compound, system, functional, remark, result
amorphous Al2O3, "reaction Al-O + HF → Al-F + H-O of one molecule with one Al-O bond, at one 1.88 Å bond picked for a low transition state, with the attacked Al bonded to 5 O, and the leaving O to 3 Al at angles of 94° and 131° to the bond", r2SCAN on r2SCAN+rVV10 geometries, the same calculation in r2SCAN+rVV10 missed its lab check on reaction energies; a learned potential made the glass; other bonds change too; the search is unsure in glasses with a metal, overall reaction energy from the free gas molecule and guest-free glass to the product (negative if downhill) -0.84 eV
elementary step NiCl* → Ni* + Cl* on Ni/Si-terminated NiSi(111), -, RPBE//rev-vdW-DF2, this method puts whole depositions too far uphill, reaction energy with each species adsorbed separately -0.22 eV
elementary step Ru(CH2CHCHCH2)* + O* → Ru(CH2CHCHCH)* + OH* on Ru(10-15), -, RPBE//rev-vdW-DF2, this method puts whole depositions too far uphill, reaction energy with each species adsorbed separately 0.11 eV
reaction Rh(Me-amd)* → Rh(CH3NC(CH3)NCH2)* + H* on Rh(111), "Me-amd: N,N'-dimethylacetamidinate", RPBE//rev-vdW-DF2, this method puts whole depositions too far uphill, reaction energy with each species adsorbed separately -0.05 eV
amorphous SiO2 with 4.1 OH per nm², "reaction [C2H3O2]* + WF6 → F* + [C2H3O2]WF5 at a full inhibitor layer of acetic acid (bound by AcOH + OH* → C2H3O2* + H2O; 3.4 per nm²), less one molecule per cell,, 1.45 nm² cell", r2SCAN+rVV10, not checked against measurements; one patch of a glass that a learned potential made; the slab has a lower form, energy change of reaction from isolated reactants to adsorbed products -1.03 eV; reaction energy between isolated reactants and isolated products -0.07 eV
MoO2Br* dissociation to MoOBr* + O* at the (111) surface of molybdenum, -, rev-vdW-DF2, this method puts whole depositions too far uphill, reaction energy with each species adsorbed separately 0.33 eV
hydrogenated amorphous silicon carbonitride (SiCN:H) with 39% H (modelled as Si36N22C28H54), "reaction Si-N + NH3 → Si-NH2 + H-N of one molecule with one Si-N bond, mean over 3 typical bonds", PBE0-D3(BJ) on r2SCAN+rVV10 geometries, the same calculation in r2SCAN+rVV10 missed its lab check on reaction energies; the glass is a bond-switching model; at some sites the attacked bond doesn't fully break, overall reaction energy from the free gas molecule and guest-free glass to the product (negative if downhill) 1.12 eV
MoN(PF3)2* → Mo(PF3)2* + N* on the Mo/N-terminated β-Mo2N(001) surface, -, optB88-vdW//rev-vdW-DF2, this method puts whole depositions too far uphill, reaction energy with each species adsorbed separately -0.35 eV